{"formula": "the reaction CH3NHC* → CH2NHC* + H* on Ru(10-11)", "xc": "rev-vdW-DF2", "remark": "this method missed its lab check", "forward activation barrier from the adsorbed reactant [eV]": 0.79}
{"formula": "CCCHCHCC* → CCHCHCC* + C* on Mo(111)", "xc": "r2SCAN+rVV10//rev-vdW-DF2", "remark": "the same calculation in rev-vdW-DF2 missed its lab check", "forward activation barrier from the adsorbed reactant [eV]": 1.19}
{"formula": "dissociation of adsorbed cyclo[CCH(O)CH2CH2CCHCH2CH2] into cyclo[CCH(O)CH2CH2CCHCH2CH]* and H* on Rh(211)", "xc": "RPBE//rev-vdW-DF2", "forward activation barrier from the adsorbed reactant [eV]": 0.30}